At the GFN1-xTB (tight binding) level, Si5CGe4 [Imm2] (+1.5% biaxial strain in the (001) plane) shows a calculated E_g of 0.00 eV.
At the HSE06 level, a 2D slab of HfS3 (+2.4% biaxial strain in its plane) shows a calculated E_g of 2.10 eV.
At the WC level, ordered W0.5Mo0.5Ni3 [P-6m2] shows a calculated E_g of 0.00 eV.
At the HSE06@PBE level, BaHBr [P4/nmm] shows a calculated E_g of 4.22 eV.
At the r2SCAN level, HfW2CN2 [P3m1] (at 2 GPa) shows a calculated E_g of 0.00 eV.
According to PBE, SnPbS2 [Fd-3m] (remark: doubtful: so small a gap may close between the k-points) has a calculated E_g of 0.08 eV. As measured, SnPbS2 (Pnma) has an optical gap of 1.05 eV.
According to LDA, ZrTa3Nb4N8 [P3m1] (at 12 GPa) has a calculated E_g of 0.00 eV.
At the PBE+D3(BJ) level, InGaSe3 [P6_3/mmc] (on the lattice of InGaS3) shows a calculated E_g of 0.00 eV.